compound	symmetry	functional	calculated band gap E<sub>g</sub> [eV]
Na<sub>2</sub>Ca<sub>2</sub>ThO<sub>5</sub>	C2/m, monoclinic	HSE06	5.49
NiMnO(SO<sub>4</sub>)	C2/m, monoclinic	r2SCAN	0.61
Cs2RbK(O2)2	C2	HSE06	3.51
CaTeO4	Pbcn	HSE06	4.36